First-principles data

Th3P4-type Zr3N4, (001)-plane biaxial strain: -2% / DFT-HSE06 / ρ_calc: 7.360 g/cm³ / mean nearest-neighbour distance: 2.190 Å / shortest bond length from N to its first coordination sphere: 2.185 Å / longest N bond length in the first coordination shell: 2.638 Å / strain along the (001) plane normal: 1.287 %; vs measured: unstrained Zr3N4 (cubic (c-Zr3N4), I-43d): density = 7.15 g/cm³
YAl2Ga2N5 (R3m, no. 160) / DFT-r2SCAN / ρ_calc: 4.800 g/cm³ / mean nearest-neighbour distance: 1.945 Å / lattice parameter a: 3.231 Å / lattice parameter c: 40.44 Å / mean distance between the yttrium site and the 4 closest atoms: 2.180 Å
Pb2CuO4 (I4/mmm, no. 139) / DFT-r2SCAN / ρ_calc: 9.868 g/cm³ / mean nearest-neighbour distance: 2.076 Å / lattice parameter a: 3.860 Å / mean distance between the lead site and the 9 closest atoms: 2.642 Å
Cs2HgGeSe4 (I-42m, no. 121) / DFT-r2SCAN / ρ_calc: 5.341 g/cm³ / mean nearest-neighbour distance: 2.728 Å / lattice parameter a: 8.634 Å / lattice parameter c: 7.130 Å / mean bond length at the Cs site for 14-fold coordination: 3.883 Å
LaVO4 (I41/a) / DFT-PBEsol / ρ_calc: 5.329 g/cm³ / mean nearest-neighbour distance: 1.848 Å / lattice parameter a: 5.167 Å / lattice parameter c: 11.85 Å / mean distance between the vanadium site and the 4 closest atoms: 1.719 Å
LuNbGe4 (Amm2, no. 38) / DFT-r2SCAN / ρ_calc: 8.533 g/cm³ / mean nearest-neighbour distance: 2.663 Å / lattice parameter a: 3.759 Å / lattice constant b: 3.791 Å / lattice parameter c: 15.25 Å / mean distance between the niobium site and the 10 closest atoms: 2.831 Å
TaGaSCl4 (C2) / r2SCAN+rVV10 / ρ_calc: 3.941 g/cm³ / mean nearest-neighbour distance: 2.369 Å / lattice parameter a: 11.04 Å / lattice constant b: 5.371 Å / lattice parameter c: 6.618 Å / β (conventional cell): 114.2 °
Mo3Ag2Cu3 (Amm2, no. 38) / DFT-PBEsol / ρ_calc: 9.940 g/cm³ / mean nearest-neighbour distance: 2.596 Å / lattice parameter a: 4.329 Å / lattice constant b: 5.458 Å / lattice parameter c: 9.818 Å / mean distance between the silver site and the 12 closest atoms: 2.762 Å
LiZnAs (P4/nmm, no. 129) / DFT-HSE06 / ρ_calc: 4.637 g/cm³ / mean nearest-neighbour distance: 2.581 Å / lattice parameter a: 4.032 Å / lattice parameter c: 6.488 Å / mean distance between the lithium site and the 9 closest atoms: 2.951 Å; vs measured: LiZnAs (zincblende, F-43m): density = 4.58 g/cm³
Ga7N5As2 (R3m, no. 160) / DFT-r2SCAN / ρ_calc: 5.704 g/cm³ / mean nearest-neighbour distance: 2.067 Å / lattice parameter a: 3.230 Å / lattice parameter c: 68.43 Å / mean distance between the nitrogen site and the 4 closest atoms: 1.965 Å
Ir3PtAl4 (Pmmm, no. 47) / DFT-r2SCAN / ρ_calc: 13.33 g/cm³ / mean nearest-neighbour distance: 2.601 Å / lattice parameter a: 3.275 Å / lattice constant b: 4.089 Å / lattice parameter c: 8.184 Å / average Ir-site bond length (first coordination sphere): 2.750 Å
TeCl3 (Cm, no. 8) / HSE06+D3 / ρ_calc: 2.997 g/cm³ / mean nearest-neighbour distance: 2.449 Å / lattice parameter a: 6.628 Å / lattice constant b: 11.81 Å / lattice parameter c: 7.013 Å / β (conventional cell): 109.2 °
AgInTe2 (I-42m, no. 121) / DFT-r2SCAN / ρ_calc: 5.655 g/cm³ / mean nearest-neighbour distance: 2.685 Å / lattice parameter a: 6.362 Å / lattice parameter c: 13.87 Å / mean bond length at the Ag site for 3-fold coordination: 2.688 Å; vs measured: AgInTe2 (chalcopyrite, I-42d): density = 6.12 g/cm³ (X-ray)
Pt5Ag (Cmmm, no. 65) / DFT-r2SCAN / ρ_calc: 19.33 g/cm³ / mean nearest-neighbour distance: 2.774 Å / lattice parameter a: 3.978 Å / lattice constant b: 11.95 Å / lattice parameter c: 3.916 Å / mean distance between the silver site and the 12 closest atoms: 2.803 Å
ordered Hg0.5Zn0.5S0.5Se0.5 (Pmm2, no. 25) / DFT-r2SCAN / ρ_calc: 6.468 g/cm³ / mean nearest-neighbour distance: 2.439 Å / lattice parameter a: 4.034 Å / lattice constant b: 4.090 Å / lattice parameter c: 5.867 Å / mean distance between the mercury site and the 4 closest atoms: 2.608 Å
TiClBr3 (Cc, no. 9) / r2SCAN+D3(BJ) / ρ_calc: 3.742 g/cm³ / mean nearest-neighbour distance: 2.350 Å / lattice parameter a: 7.303 Å / lattice constant b: 14.90 Å / lattice parameter c: 6.256 Å / β (conventional cell): 122.7 °
CrCo3 (Pm-3m) / DFT-r2SCAN / ρ_calc: 8.155 g/cm³ / mean nearest-neighbour distance: 2.544 Å / lattice parameter a: 3.598 Å / mean distance between the cobalt site and the 12 closest atoms: 2.544 Å
Cr3Si (Fm-3m, no. 225), uniaxial strain ∥ [001]: +0.8% / DFT-r2SCAN (remark: doubtful) / ρ_calc: 6.315 g/cm³ / mean nearest-neighbour distance: 2.505 Å / shortest bond length from Si to its first coordination sphere: 2.505 Å / longest Si bond length in the first coordination shell: 2.505 Å / mean transverse strain ε_trans: -0.203 %; vs measured: unstrained Cr3Si (Pm-3n): density = 6.46 g/cm³ (X-ray density)
CsPbGaCl6 (P312, no. 149) / DFT-r2SCAN / ρ_calc: 3.248 g/cm³ / mean nearest-neighbour distance: 2.566 Å / lattice parameter a: 7.015 Å / lattice parameter c: 7.469 Å / mean distance between the gallium site and the 6 closest atoms: 2.387 Å
La3Au3SbP2H3 (R3, no. 146) / DFT-HSE06 / ρ_calc: 8.801 g/cm³ / mean nearest-neighbour distance: 2.178 Å / lattice parameter a: 7.511 Å / lattice parameter c: 13.84 Å / mean distance between the phosphorus site and the 3 closest atoms: 2.487 Å
Cu3AsS4 (P-43m, no. 215), (001)-plane biaxial strain: +1.6% / DFT-r2SCAN / ρ_calc: 4.445 g/cm³ / mean nearest-neighbour distance: 2.282 Å / shortest bond length from S to its first coordination sphere: 2.277 Å / longest S bond length in the first coordination shell: 2.308 Å / strain along the (001) plane normal: -2.008 %; vs measured: unstrained Cu3AsS4 (enargite, Pmn21): density = 4.4 g/cm³ (X-ray cell)
CsCl-type CoSi, (001)-plane biaxial strain: -2.25% / DFT-r2SCAN / ρ_calc: 6.954 g/cm³ / mean nearest-neighbour distance: 2.382 Å / shortest bond length from Co to its first coordination sphere: 2.382 Å / longest Co bond length in the first coordination shell: 2.382 Å / strain along the (001) plane normal: 3.104 %; vs measured: unstrained CoSi (cubic, P213): density = 6.6 g/cm³
HfPtS3Se (P3m1, no. 156) / r2SCAN+D3(BJ) / ρ_calc: 7.092 g/cm³ / mean nearest-neighbour distance: 2.487 Å / mean bond length at the Hf site for 6-fold coordination: 2.539 Å
Hg5S2SeTe2 (I-4m2) / DFT-r2SCAN / ρ_calc: 7.673 g/cm³ / mean nearest-neighbour distance: 2.675 Å / lattice parameter a: 4.439 Å / lattice parameter c: 30.79 Å / mean distance between the mercury site and the 4 closest atoms: 2.704 Å